At the r²SCAN level, intermetallic NiAuSnBi in #11 shows a formation energy from the elements of -0.1 eV/atom. According to optB86b-vdW, hydrogen bromide phase III in #36 has a formation energy from the elements of -0.2 eV/atom. According to r2SCAN+rVV10, BaInO2Cl in #99 has a formation energy from the elements of -2.3 eV/atom. According to r²SCAN, lithium iron vanadium oxide (LiFeVO4) in #63 has a formation energy from the elements of -2.2 eV/atom. According to r²SCAN, Mn3Fe3GeAs2 in #189 has a formation energy from the elements of -0.2 eV/atom. According to r²SCAN, intermetallic NdCuGa3 in #107 has a formation energy from the elements of -0.6 eV/atom. At the rev-vdW-DF2 level, Tl4TaS4Br in #82 shows a formation energy from the elements of -0.7 eV/atom. At the r2SCAN+U level, manganese chromium oxide (Mn3Cr3O8) in #12 shows a formation energy from the elements of -2.3 eV/atom.